First-principles data

Q: What does MACE-MPA-0 (machine-learned potential) give for the rubidium mercury tin iodide Rb2Hg2SnI4 in I4/mmm, no. 139?
A: The shear modulus (Hill average) is 4.10 GPa, the Young's modulus (Hill average) is 11.13 GPa, the elastic constant C11 is 20.31 GPa, the elastic constant C12 is 11.36 GPa, the elastic constant C13 is 8.18 GPa and the elastic constant C33 is 20.69 GPa.

Q: What does PET-MAD-S 1.6 (machine-learned potential) give for Ag2GeSiTe4 in Fmm2, no. 42?
A: The shear modulus (Hill average) is 12.39 GPa, the Young's modulus (Hill average) is 33.16 GPa and the Poisson's ratio (Hill average) is 0.338.